bare HfO2(001) (monoclinic, rearranged, 17.1 HF adsorbed per nm²), simulation cell with a 1.05 nm² cross-section parallel to the surface
functional: r2SCAN+rVV10
remark: a rebuilt layer, which a real surface needn't reach; from a provisional projection
mean F-Hf ICOHP (added F bonded to 2 Hf, with at least one of those over 0.6 Å above it): -3.77 eV
mean F-Hf bond order ICOBI (added F bonded to 2 Hf, with at least one of those over 0.6 Å above it): 0.38